Calculated properties

r2SCAN gives B migration by the interstitial mechanism in RuAl [Pm-3m] (at the highest saddle for diffusion in three dimensions, B next to 4 Ru and 1 Al) a minimum B-Ru distance of 1.84 Å, a minimum B-Al distance of 1.92 Å, a separation of the boron atom from the closest ideal B-neighboring aluminum lattice site of 1.23 Å and a B jump distance of 2.11 Å.
r2SCAN gives the B-decorated (10-12)[1-210] symmetric tilt grain boundary in hcp Ru (interstitial solute, areal density 2.92 nm⁻²) a minimum B-Ru distance of 2.02 Å, a Bader-analysis charge state of the boron solute (negative = electrons gained) of -0.09 e and an increase in normal expansion over the pure, solute-free grain boundary of 0.18 Å.